Computed values

Crystal, Symmetry, Method, Energy of formation [eV per atom]
YScNi4, F-43m, r²SCAN, -0.4
TiAuGa, P63/mmc, r²SCAN, -0.5